Calculated properties

Task: estimate the r2SCAN with HSE06 band edges result for a molybdenum dopant on an aluminum site in ordered Ga0.875Al0.125As (F-43m) (ordered alloy).
Answer: highest stable charge 1 e and lowest stable charge -1 e